Calculated properties

[HSEsol] hexagonal NiCu₁₅ (space group P6̄m2, No. 187): density of states N(E) averaged over approximately EF ± 0.4 eV = 0.245 states/eV per atom
[BEEF-vdW] TaV2W3 (space group P4/mmm), neutral V vacancy, 24-atom cell: density of states N(E) averaged over approximately EF ± 0.4 eV = 0.884 states/eV per atom
[SCAN+rVV10] cubic perovskite SrFeO3 (space group Pm-3m), Zr substituting for Sr, 25% Zr: density of states N(E) averaged over approximately EF ± 0.4 eV = 0.195 states/eV per atom, degree of spin polarisation around EF = 28.47 %, total spin moment ms of the cell = 17.96 μB, highest spin moment of any atom = 3.787 μB
[DFT-PBEsol] tetragonal MnPd₆In (space group P4/mmm, No. 123): density of states N(E) averaged over approximately EF ± 0.4 eV = 0.851 states/eV per atom, degree of spin polarisation around EF = 7.56 %, highest spin moment of any atom = 3.818 μB
[r2SCAN+SOC] orthorhombic Sr₂CaPd₄In₃ (space group C222, No. 21), substitutional yttrium on the strontium site (YSr), 1 in 6: density of states N(E) averaged over approximately EF ± 0.4 eV = 0.544 states/eV per atom
[SCAN] Ta4NiPt3Si4 (space group P-43m): density of states N(E) averaged over approximately EF ± 0.4 eV = 0.799 states/eV per atom
[r2SCAN+D3(BJ)] trigonal Zr₃Se₂Te₄ (space group P3̄m1, No. 164): density of states N(E) averaged over approximately EF ± 0.4 eV = 0.247 states/eV per atom
[DFT (LDA)] AlB2-type ZrB₂, substitutional aluminum on the zirconium site (AlZr), 1 in 8: density of states N(E) averaged over approximately EF ± 0.4 eV = 0.104 states/eV per atom
[DFT-r2SCAN] FeSi2 (space group P4/mmm), Pb substituting for Si, 1 in 16: density of states N(E) averaged over approximately EF ± 0.4 eV = 0.419 states/eV per atom
[DFT-PBEsol] orthorhombic Ta₃W₁₃ (space group Amm2, No. 38), neutral tungsten monovacancy (VW) (site 1 of 7), 32-atom cell: density of states N(E) averaged over approximately EF ± 0.4 eV = 0.505 states/eV per atom
[r2SCAN+rVV10] 4H(b)-TaSe₂, substitutional gallium on the tantalum site (GaTa) (site 2 of 2), 1 in 12: density of states N(E) averaged over approximately EF ± 0.4 eV = 0.511 states/eV per atom
[DFT-PBEsol] monoclinic La₄As₂SbBi (space group P2/m, No. 10), neutral lanthanum monovacancy (VLa) (next to 3 As, 2 Bi and 1 Sb), 32-atom cell: density of states N(E) averaged over approximately EF ± 0.4 eV = 0.408 states/eV per atom
[DFT-r2SCAN] monoclinic Hf₂RuSi₂ (space group C2/m, No. 12), substitutional cobalt on the ruthenium site (CoRu), 1 in 6: density of states N(E) averaged over approximately EF ± 0.4 eV = 0.465 states/eV per atom
[DFT-r2SCAN] rhombohedral Sc₄Pd₂NiZn (space group R3̄m, No. 166), neutral palladium monovacancy (VPd), 32-atom cell: density of states N(E) averaged over approximately EF ± 0.4 eV = 0.688 states/eV per atom
[DFT-HSE06] cubic VIr₇ (space group Fm3̄m, No. 225), neutral oxygen interstitial (Oᵢ), 32-atom cell: density of states N(E) averaged over approximately EF ± 0.4 eV = 0.547 states/eV per atom
[DFT (LDA)] rock-salt InAs (space group Fm3̄m, No. 225), neutral gold interstitial (Auᵢ), 32-atom cell: density of states N(E) averaged over approximately EF ± 0.4 eV = 0.485 states/eV per atom